Simulation summary

Crystal	Case	Functional	Remark	Result
CH3O on F-precovered Ru(0001) (11.8 F/nm²)	slab area 1.02 × 10⁻¹⁴ cm² per cell	rev-vdW-DF2	-	net atoms-in-molecules (AIM) charge of the adsorbate -0.28 e; adsorbate-induced work function change -0.60 eV; highest harmonic vibrational frequency of the adsorbate 3078 cm^-1
adsorbed diethylzinc on clean ZrN(100)	adsorbed as the whole molecule, 0.73 per square nanometre	r2SCAN+rVV10	-	net QTAIM charge of the adsorbate -0.36 e; work function shift upon adsorption 0.27 eV
atomic Br adsorbed on Al/Sc-terminated Al3Sc(111) precovered with 8.6 Br per nm²	1.16 nm² cell	rev-vdW-DF2	-	net atoms-in-molecules (AIM) charge of the adsorbate -0.71 e; adsorbate-induced work function change -0.03 eV; highest harmonic vibrational frequency of the adsorbate 157 cm^-1
SiH2I2 on Si-terminated NbSi2(10-12) with 13.7 preadsorbed Si atoms per nm²	slab area 1.53 × 10⁻¹⁴ cm² per cell	rev-vdW-DF2	the layer has a lower arrangement that the search missed	net atoms-in-molecules (AIM) charge of the adsorbate -0.01 e; adsorbate-induced work function change -0.10 eV; highest harmonic vibrational frequency of the adsorbate 2187 cm^-1
ZnEt2 adsorbed on bare tetragonal W2N(001), of the β-Mo2N type	coverage 0.68 per nm², intact	r2SCAN+rVV10	the surface is metastable, as it has a lower form; at best metastable, as a reacted form is lower in r2SCAN+rVV10	net QTAIM charge of the adsorbate -0.40 e; work function shift upon adsorption -0.22 eV
SiH3CH3 adsorbed on the N(CH3)2-precovered, Si-terminated C54-TiSi2(111) surface (3.7 N(CH3)2/nm²)	slab area 1.36 × 10⁻¹⁴ cm² per cell	rev-vdW-DF2	-	net atoms-in-molecules (AIM) charge of the adsorbate -0.01 e; adsorbate-induced work function change 0.12 eV; highest harmonic vibrational frequency of the adsorbate 3020 cm^-1
CH3 adsorbed on Al-terminated RuAl(100) precovered with 1.9 dmbd per nm²	1.61 nm² cell, dmbd: 2,3-dimethylbutadiene	rev-vdW-DF2	-	net atoms-in-molecules (AIM) charge of the adsorbate -0.79 e; adsorbate-induced work function change 0.15 eV; highest harmonic vibrational frequency of the adsorbate 2957 cm^-1
Pt(MeCp)Me3 adsorbed on bare Ni(111)	coverage 1.20 per nm², intact	r2SCAN+rVV10	partly dissociated, with a bond stretched by over 18%	net QTAIM charge of the adsorbate -0.68 e; work function shift upon adsorption -1.05 eV; absolute Hirshfeld spin moment of the adsorbate 0.15 Bohr magnetons
SiCl3 adsorbed on Si-terminated TaSi2(10-12) precovered with 7.9 Si per nm²	1.53 nm² cell	rev-vdW-DF2	-	net atoms-in-molecules (AIM) charge of the adsorbate -0.17 e; adsorbate-induced work function change 0.20 eV; highest harmonic vibrational frequency of the adsorbate 543 cm^-1
adsorbed CH2CCH(CH2)O on Ir(100)	-	rev-vdW-DF2	-	net atoms-in-molecules (AIM) charge of the adsorbate -0.66 e; adsorption-induced work function shift Δφ for a surface area of 1.19 nm² per adsorbate -0.55 eV; highest harmonic vibrational frequency of the adsorbate 3027 cm^-1
XeF2 on CH3-terminated Si(111), all top-layer Si dangling bonds capped by CH3	adsorbed as the whole molecule, 0.87 per square nanometre	r2SCAN+rVV10	the gap nearly closes, so it's sensitive to the cell and method; at best metastable, as a reacted form is lower in r2SCAN+rVV10	net QTAIM charge of the adsorbate -0.02 e; ΔE_vac on adsorption 0.02 eV
Co(acac)2 adsorbed on Co/Si-terminated CoSi(100) precovered with 5.1 CH3 per nm²	1.56 nm² cell, acac: acetylacetonate	rev-vdW-DF2	-	net atoms-in-molecules (AIM) charge of the adsorbate -0.05 e; adsorbate-induced work function change 0.05 eV; highest harmonic vibrational frequency of the adsorbate 3104 cm^-1
AlI3 adsorbate on Al-terminated Al3Ta(110) bearing 15.1 F atoms nm⁻²	slab area 1.4 × 10⁻¹⁴ cm² per cell	rev-vdW-DF2	the surface itself rearranges; the layer rearranges into a lower form than its reference; it may split as it lands; the layer has a lower arrangement that the search missed; the search may have missed a lower arrangement of the layer; may include a further rebuilding of the surface	net atoms-in-molecules (AIM) charge of the adsorbate 0.20 e; adsorbate-induced work function change -0.28 eV; highest harmonic vibrational frequency of the adsorbate 416 cm^-1
GeH4 on wurtzite-type ZnO(10-10) bearing 3.0 singly coordinated OH, 3.0 bridging OH and 3.0 molecular H2O per nm²	adsorbed as the whole molecule, 0.75 per square nanometre	r2SCAN+rVV10	-	net QTAIM charge of the adsorbate 0.01 e; ΔE_vac on adsorption -0.01 eV
ethanethiol (EtSH) on the bare (100) facet of TaC	adsorbed as the whole molecule, 0.78 per square nanometre	r2SCAN+rVV10	-	net QTAIM charge of the adsorbate 0.01 e; work function shift upon adsorption -0.57 eV
pyridine adsorbed on bare anatase TiO2(001)	adsorbed as the whole molecule, 0.78 per square nanometre	r2SCAN+rVV10	the real surface's reconstruction is left out; the surface is metastable, as it has a lower form; a bond of the surface opens	net QTAIM charge of the adsorbate 0.13 e; ΔE_vac on adsorption -0.69 eV
N2 adsorbed on Mo(110) precovered with 2.3 (Cp) per nm²	1.75 nm² cell	rev-vdW-DF2	-	net atoms-in-molecules (AIM) charge of the adsorbate -1.50 e; adsorbate-induced work function change 0.14 eV; highest harmonic vibrational frequency of the adsorbate 1055 cm^-1
CH(SiCl2)CHCHCHCH ring adsorbed on Si/Ti-terminated Ti5Si3(0001)	-	rev-vdW-DF2	the program warned about an electronic state; some starts fell apart, so it may be short-lived	net atoms-in-molecules (AIM) charge of the adsorbate -1.91 e; adsorption-induced work function shift Δφ for a surface area of 1.44 nm² per adsorbate -0.28 eV; highest harmonic vibrational frequency of the adsorbate 3120 cm^-1
Ni(cyclo[C(CHCH3)CHCHCHCH])(EtCp) adsorbed on Ni/Si-terminated NiSi(111) precovered with 1.3 (EtCp) per nm²	slab area 1.54 × 10⁻¹⁴ cm² per cell	rev-vdW-DF2	-	net atoms-in-molecules (AIM) charge of the adsorbate -1.96 e; adsorbate-induced work function change 0.04 eV; highest harmonic vibrational frequency of the adsorbate 3174 cm^-1
iPrOH adsorbed on bare monoclinic HfO2(001)	adsorbed as the whole molecule, 0.95 per square nanometre	r2SCAN+rVV10	the surface is metastable, as it has a lower form; at best metastable, as a reacted form is lower in r2SCAN+rVV10; a bond of the surface opens	net QTAIM charge of the adsorbate 0.02 e; ΔE_vac on adsorption -0.77 eV
Rh(CH2CHCH2)(CO)2 on MnP-type RhSi(011) (axes b < a < c), Si termination, precovered with 7.6 Cl per nm²	slab area 1.58 × 10⁻¹⁴ cm² per cell	rev-vdW-DF2	the layer rearranges into a higher form than its reference, and a lower one may exist	net atoms-in-molecules (AIM) charge of the adsorbate -1.01 e; adsorbate-induced work function change -0.28 eV; highest harmonic vibrational frequency of the adsorbate 3158 cm^-1
GaEt3 adsorbed on bare AlN(10-10)	coverage 1.08 per nm², intact	r2SCAN+rVV10	at best metastable, as a reacted form is lower in r2SCAN+rVV10	net QTAIM charge of the adsorbate -0.31 e; ΔE_vac on adsorption -0.78 eV
(CH3)3CNH2 on the hfac-covered Rh(111) surface (1.3 hfac nm⁻²)	1.57 nm² cell, hfac: hexafluoroacetylacetonate	rev-vdW-DF2	-	net atoms-in-molecules (AIM) charge of the adsorbate 0.31 e; adsorbate-induced work function change -0.68 eV; highest harmonic vibrational frequency of the adsorbate 3326 cm^-1
SiH2SiH2 adsorbate on Si-terminated Mo3Si(110) bearing 5.9 O atoms nm⁻²	slab area 1.35 × 10⁻¹⁴ cm² per cell	rev-vdW-DF2	an adsorbate has partly split	net atoms-in-molecules (AIM) charge of the adsorbate -0.10 e; adsorbate-induced work function change -0.23 eV; highest harmonic vibrational frequency of the adsorbate 2156 cm^-1
SiH2(NHtBu)2 adsorbed on bare hexagonal La2O3(0001)	adsorbed as the whole molecule, 0.83 per square nanometre	r2SCAN+rVV10	-	net QTAIM charge of the adsorbate 0.10 e; ΔE_vac on adsorption -0.15 eV